trigonal ScAl$_3$S$_4$F$_4$ (space group P3m1) | r2SCAN+D3(BJ) | bulk modulus K 30 GPa
trigonal CaYZn$_2$Ga$_2$ (space group P$\bar{3}$m1), (0001)-plane biaxial strain: +1% | DFT-PBEsol | average volume per atom 20.5 Å3/atom
triclinic C$_{18}$H$_{16}$Cl$_2$N$_4$Pd (space group P$\bar{1}$), P = 1.5 GPa | HSE06+D3 | computed band gap 4.18 eV
Nb2Co4Al3 (space group P-3m1) | DFT (r2SCAN) (remark: doubtful) | average volume per atom 13.4 Å3/atom
cubic Li$_6$PSe$_5$Cl (space group F$\bar{4}$3m) | DFT-PBEsol | conduction-band effective mass 0.30 m0
rhombohedral LaYSbBi (space group R3m), -2% uniaxial strain parallel to [11$\bar{2}$0] | r2SCAN+D3(BJ)-ATM+SOC | computed band gap 0.00 eV
trigonal Cu$_2$Al$_3$ (space group P$\bar{3}$m1), +2.4% uniaxial strain parallel to [1$\bar{1}$00] | EAM (force field) | average volume per atom 13.8 Å3/atom
monoclinic Hf$_5$Au (space group C2/m) | DFT-PBEsol (remark: without LO-TO splitting) | highest Γ-point phonon frequency 149 1/cm
MoWN2 (space group P-6m2), at 5 GPa | r2SCAN-L | DOS near E$_F$ (about ±0.4 eV) 0.568 states/eV per atom
hcp Co (space group P6$_3$/mmc) | DFT (r2SCAN) (remark: doubtful) | average v$_F$ 3.595 10⁵ m/s
hexagonal LuHI$_2$ (space group P6$_3$/mmc) | vdW-DF | formation energy per atom -1.40 eV atom⁻¹
Nb3Co2Rh (space group Cm) | LDA (VWN) | DOS near E$_F$ (about ±0.4 eV) 1.086 states/eV per atom
hexagonal HfBi (space group P6$_3$/mmc) | DFT-PBEsol | DOS near E$_F$ (about ±0.2 eV) 0.454 states/eV per atom
tetragonal Ca$_4$PSe$_2$Cl (space group I4/mmm) | hybrid DFT (HSE06) | crystal density 3.102 g/cc | mean distance to the closest neighbouring atom 2.870 angstrom | lattice constant a 5.848 angstrom | lattice parameter c 12.04 angstrom | avg. NN distance at the P site (6 neighbors) 2.874 angstrom
monoclinic C$_{14}$H$_{18}$Cu$_2$Cl$_4$N$_2$ (space group C2/m) | rVV10 (remark: without LO-TO splitting) | highest Γ-point phonon frequency 3116 1/cm
cubic TiCrIrZn (space group F$\bar{4}$3m) | PET-OMat-S (machine-learned potential) | longitudinal sound velocity v$_l$ (polycrystalline) 5.326 km/s | shear sound speed (polycrystalline) 2.862 km/s | elastic Debye temperature θ$_D$ 391.5 K